Calculations on the gas-phase dissociation AlH2Me⁻ → AlHMe + H⁻ with ωB97M-V//ωB97X-D3(BJ) (remark: not checked against measurements) yield a reaction energy for dissociation at 0 K of 2.96 eV.
Calculations on gaseous BH(AsH3)⁻ (doublet, rearranged, anion of: (arsine)hydridoboron) with ωB97X-D3(BJ) yield a Hirshfeld charge q(B) of -0.32 e and a Hirshfeld spin density on B of 0.67.
With detailed balance with unit sticking on optB88-vdW//rev-vdW-DF2, we obtain for CpH adsorbed on Cu(111) (remark: the same calculation in rev-vdW-DF2 missed its lab check on binding energies) a log10 of the desorption rate constant in s⁻¹ at 200 °C of 10.9, a log10 of the desorption rate constant in s⁻¹ at 300 °C of 11.8 and a log10 of the desorption rate constant in s⁻¹ at 400 °C of 12.5.
Calculations on Ge on N's site in wurtzite AlN (space group P63mc) (charge +1, spin 1, about Cs symmetry, nucleus: N with 4 Al at 1.88 to 1.91 Å, 3.24 Å from the atom with the most spin) with r2SCAN on HSE06 geometries yield a ¹⁴N nuclear quadrupole coupling constant of 0.35 MHz and a site spin magnetisation (Voronoi-cell integration) of 0.053 electrons.
With DFT (PBEsol), we obtain for B migration by the interstitial mechanism in Ag (space group Fm-3m) (path: the lowest for long-range travel) a migration energy barrier of 0.98 eV.
Calculations on Cl⁺ fragment ion production via e⁻ + MoF3Cl → MoF3 + Cl⁺ + 2e⁻ in the gas phase with r2SCAN-D4//ωB97X-D3(BJ) (remark: not checked against measurements) yield a 0 K thermochemical threshold energy of 16.55 eV.
With r2SCAN+rVV10, we obtain for the band of the rock of SiH2 bonded to two Si (mixed with the wag of H bonded to two Si; motion of the slab's own bonds; the higher in wavenumber of 2 such; one mode per cell) at the reacting site after the step Si2H6(g) → Si2H5* + H* (at the two atoms of one dimer (bare Si and bare Si)) on clean Si0.75Ge0.25(001)-2×1 (2.4 nm² surface cell) (remark: the product may have lower forms) an ω_harm of 489 1/cm.
With ωB97X-D3(BJ), we obtain for gaseous WO2(NEtMe)2 (name: bis(ethylmethylamido)dioxotungsten) a zero-point energy E_ZP of 6.239 eV.
With HSE06 hybrid DFT, we obtain for O vacancy with added H near the amorphous HfO2/amorphous InGaZnO4 interface (in the amorphous InGaZnO4, 1.0 Å away from interface 1) (remark: one site in one model; includes a wider rearrangement of the stack; a lower structure may be missing; the passivant doesn't stay bonded at the defect; not checked against measurements) a H binding energy at fixed charge state q = +2 (free-atom reference, positive = bound) of 1.33 eV, an energy gain on capture of a free H atom (positive if bound), Fermi level at the a-InGaZnO4 valence band maximum of 5.68 eV, an E_bind of H (isolated-atom reference, positive = stable against loss of the atom), E_F at mid-gap of amorphous InGaZnO4 of 4.37 eV and an E_bind of H (isolated-atom reference, positive = stable against loss of the atom), E_F at the amorphous InGaZnO4 CBM of 3.06 eV.
Calculations on an O atom (bonded to 3 Ga; 2.78 Å from the defect) at an O vacancy holding one H (charge +1; as H on metal; the missing O was bonded to 1 In, 1 Ga and 2 Zn; nearest metals Ga at 1.9 Å, In at 2.2 Å, Zn at 2.3 Å, Zn at 2.5 Å and Zn at 3.6 Å) in non-crystalline InGaZnO4 formed by cooling at 270 kelvin per picosecond with r2SCAN meta-GGA (remark: not checked against measurements; a learned potential made the glass; includes a lasting rearrangement of the glass; without the cell's charged background, about 0.2 eV higher per unit of positive charge; with the core hole its sign may differ) yield an initial-state oxygen 1s core-electron binding energy minus its mean value in the film without defects of -0.23 eV and a ΔE_B(O 1s, initial state) with respect to the same site in the defect-free cell of -0.30 eV.
Calculations on the gas-phase reaction BH2F → BF + H2 with transition-state theory on r2SCAN-D4//PBE0-D3(BJ) with Lindemann falloff (remark: the same calculation in ωB97M-V missed its lab check on main-group rates) yield a log10 of the first-order rate constant in s⁻¹ at 300 °C under 100 Pa of N2 of -23.5.
With HSE06 ΔSCF on r2SCAN geometries, we obtain for an O atom (of a hydroxyl; neighbours Zn at 2.00 Å (which has 3 O), Zn at 2.11 Å (4 O), Zn at 2.16 Å (5 O); H at 0.991 Å; 0.99 Å from the defect) at interstitial H (charge -1; as a hydroxyl; nearest metals Zn at 2.3 Å, Zn at 2.6 Å, Zn at 2.6 Å, In at 2.7 Å and Ga at 3.0 Å) in amorphous In-Ga-Zn oxide (In:Ga:Zn = 5:1:3) (remark: a learned potential made the glass; it may ionize in a larger cell; metals trap two of the electrons, and in HSE06 such forms are almost never as stable as charge +1; without the cell's charged background, about 0.2 eV higher per unit of positive charge) a core-electron binding energy shift ΔCEBE of O 1s from the O mean in the defect-free film of 0.89 eV.
Calculations on slip by [010] on (001) in TiSi (space group Pnma) (between atomic planes 1.28 Å apart, axes b < c < a) with r2SCAN meta-GGA (remark: not checked against measurements; this method probably overstates the magnetism) yield an unstable stacking energy, atoms relaxed only perpendicular to the fault plane of 3113 mJ/m², a normalized displacement at the GSFE curve maximum, with atoms relaxed only normal to the fault plane of 0.5 and a theoretical shear strength from the maximum slope of the γ-surface slip path, with relaxation only perpendicular to the slip plane of 26.94 GPa.
With HSE06 at r2SCAN's lattice, we obtain for a pair made of P on the Si site and Hf on the Si site in quartz (silica) (space group P3221) (C1 geometry, q = +1) a mean P–O distance (defect P to 4 O neighbours) of 1.527 Å.
With optB88-vdW//rev-vdW-DF2, we obtain for *CHCHCHCHCHO + *O → *CHCHCHCHCO + *OH on Co(0001) (remark: the same calculation in rev-vdW-DF2 missed its lab check) an activation barrier with respect to the separately adsorbed reactants of 1.17 eV.
With r2SCAN + a wind-force scattering model, we obtain for the hop of a single V impurity into an adjacent Ru vacancy in ruthenium (Ru) (space group P63/mmc) (2.7 Å hop along (1, 1, 0) in fractional coordinates) (remark: this method missed its lab check; its sign is often wrong in transition metals) a wind effective charge–resistivity product K for current along the hop direction (negative if the atom is pushed with the electrons) of 133 μΩ cm.
Calculations on the reaction O-H* + AlEt3 → O-AlEt2* + C2H6 (first ligand exchange) on m-HfO2(-111) surface with mixed hydroxylation, 2.3 bridging and 2.3 terminal OH per nm² (1.31 nm² supercell) with HSE06-D3(BJ)//r2SCAN+rVV10 (remark: r2SCAN+rVV10 missed its lab check on barriers; other bonds change too) yield an activation energy from the adsorbed state of 0.51 eV, a relative energy of the transition state (zero = separated reactants) of -1.76 eV and a barrier for the back reaction of the adsorbed products of 0.91 eV.
With PBE0-D3(BJ)/SMD//B3LYP-D4 with 12 explicit outer waters, we obtain for the displacement of 2 H2O from [Ge(H2O)4]²⁺ by Cl⁻ to yield [GeCl(H2O)2]⁺ in water (remark: the same calculation in ωB97M-V/SMD missed its lab check; the method's mean absolute error on like measurements is 2.2 log units) a log10 of the association constant at 25 °C of 4.7.
Calculations on single K adatom on a freestanding 1T-ZrS2 monolayer with r2SCAN+rVV10 (remark: depends on the cell's size; not checked against measurements) yield a binding energy of the free neutral atom to the sheet (positive if bound) of 3.09 eV.
Calculations on atomic nitrogen adsorbed on the clean (110) facet of Mo (at an adsorbate coverage of 0.89 per square nanometre) with r2SCAN+rVV10 yield an energy cost of deforming the surface to its adsorbed geometry of 0.18 eV, an adsorbate-surface interaction energy relative to the deformed fragments of -6.93 eV, a non-local van der Waals contribution to the adsorption energy of -0.10 eV, a ΔZPVE upon adsorption of 0.08 eV and a harmonic wavenumber of the highest-frequency adsorbate mode of 565 1/cm.
Calculations on tetragonal (P42/nmc) ZrO2 with Al on 6.25% of the cation sites and compensating vacancies on 1.56% of the O sites (clamped to the polar phase's (001) plane at -2% biaxial strain, in its own lowest orientation, one quasi-random Zr30Al2O63 cell) with r2SCAN+rVV10 yield an effective coordination number of aluminum of 4.0, an average bond distance of Al to its bonded neighbors of 1.818 Å, an effective coordination number of zirconium of 6.7, an average bond distance of Zr to its bonded neighbors of 2.139 Å, an effective coordination number of oxygen of 3.2 and an average bond distance of O to its bonded neighbors of 2.111 Å.
With B2GP-PLYP-D3(BJ)//ωB97X-D3(BJ), we obtain for ScH⁺ formation from gas-phase ScH2 (e⁻ + ScH2 → ScH⁺ + H + 2e⁻) (remark: not checked against measurements) a 0 K thermochemical threshold energy of 8.98 eV.
With a collision-limit estimate on PBE0-D3(BJ), we obtain for the gas-phase reaction PdMe2(tmeda) → PdMe2 + tmeda (tmeda: tetramethylethylenediamine) (remark: not checked against measurements) a common logarithm of an upper bound on the high-pressure-limit rate constant in s⁻¹ at 200 °C of 1.9, a common logarithm of an upper bound on the high-pressure-limit rate constant in s⁻¹ at 300 °C of 5.0 and a common logarithm of an upper bound on the high-pressure-limit rate constant in s⁻¹ at 400 °C of 7.2.
With HSE06 hybrid DFT, we obtain for ZrO2:(Gd,Ta) in the polar Pca2₁ phase, on 12.5% and 12.5% of cation sites respectively (fully relaxed, one Zr24Gd4Ta4O64 special quasirandom structure (SQS), single-domain, x_1 along the long axis and x_3 along P, with P referenced to fluorite) (remark: not checked against measurements) a stiffness coefficient C11 of 233 GPa, a stiffness coefficient C22 of 364 GPa, a stiffness coefficient C33 of 350 GPa, a stiffness coefficient C23 of 111 GPa, a stiffness coefficient C13 of 55 GPa and a stiffness coefficient C12 of 87 GPa.
Calculations on an isolated pair of neutral Fe and Ni atoms (lowest electronic state found, relative to the separate atoms) with scalar-relativistic r2SCAN (remark: not checked against measurements) yield a pair potential V(r) at r = 0.6 Å of 592.6 eV, a pair potential V(r) at r = 0.7 Å of 326.0 eV, a pair potential V(r) at r = 0.8 Å of 188.6 eV, a pair potential V(r) at r = 0.9 Å of 111.2 eV, a pair potential V(r) at r = 1 Å of 65.87 eV and a pair potential V(r) at r = 1.1 Å of 38.81 eV.
With r2SCAN + defect scattering theory, we obtain for off-center N on Co's site in CoSi (space group P213) (remark: not checked against measurements; only the initial slope, as a whole at.% may add far less) a Δρ_0/c in the dilute limit of 992 μΩ cm per at.%.
With RPBE, we obtain for magnesium oxide (MgO) (space group Fm-3m) (fully relaxed (111)[-1-12] shear deformation) (remark: not checked against measurements; in r2SCAN an instability sets in before the peak) a critical engineering shear strain at the stress peak of 24.5 %.
Calculations on gaseous WO(OH)⁺ (triplet, cation of: hydroxooxotungsten) with ωB97X-D3(BJ) yield a harmonic normal-mode frequency no. 1 of 6 counted from the lowest of 237 1/cm, a harmonic normal-mode frequency no. 2 of 6 counted from the lowest of 361 1/cm, a harmonic normal-mode frequency no. 3 of 6 counted from the lowest of 583 1/cm, a harmonic normal-mode frequency no. 4 of 6 counted from the lowest of 830 1/cm, a harmonic normal-mode frequency no. 5 of 6 counted from the lowest of 1136 1/cm and a harmonic normal-mode frequency no. 6 of 6 counted from the lowest of 3828 1/cm.
Calculations on NaBi (space group P4/mmm) (r2SCAN structure) with HSE06 + Boltzmann transport with a constant mean free path (remark: not checked against measurements; without dispersion, so weakly bound layers or chains may lie too far apart; the lattice has imaginary phonons at 295 K in one or more functionals) yield a transverse ordinary magnetoresistance Δρ/ρ_0 (three-axis mean, B × mean free path = 100 T·nm) of 1.4 %, a transverse ordinary magnetoresistance Δρ/ρ_0 (three-axis mean, B × mean free path = 1000 T·nm) of 29 %, a longitudinal orbital magnetoresistance Δρ/ρ at Bℓ = 100 T nm, averaged over three axes of 0.36 % and a longitudinal orbital magnetoresistance Δρ/ρ at Bℓ = 1000 T nm, averaged over three axes of 6.0 %.
With RPBE//rev-vdW-DF2, we obtain for the reaction Si2H6* → 2 SiH3* on Si-terminated tetragonal MoSi2(112) precovered with 7.3 O per nm² (supercell area of 1.24 nm²) (remark: the surface itself rearranges; the layer rearranges into a lower form than its reference; the layer has a lower arrangement that the search missed; counts from the reactant's rearranged layer; may include a further rebuilding of the surface; DFT didn't follow the whole path; the reactant is unbound in this method, so this means little) a barrier height from the adsorbed reactant to the transition state of 0.62 eV.
With RPBE + dilute-defect thermodynamics, we obtain for a Ru-site vacancy in ruthenium aluminide (RuAl) (space group Pm-3m) (remark: not checked against measurements) an effective E_f of the defect in stoichiometric material at low T of 1.40 eV.
With HSE06 hybrid DFT, we obtain for Si on P's site in zinc-blende AlP (space group F-43m) (remark: not checked against measurements) a most positive stable charge of 1 e and a lower end of the stable charge-state range of -1 e.